First-principles data

Pt3Pd3Ag3In2Ga in Cmm2 was studied in r2SCAN, where its electronic DOS in a window of about ±0.4 eV centered on the Fermi energy equals 0.282 states/eV per atom.
Within r2SCAN, Y3AuNiCuAl3 in P-6 is found to have a mean atomic volume of 19.4 Å³ per atom.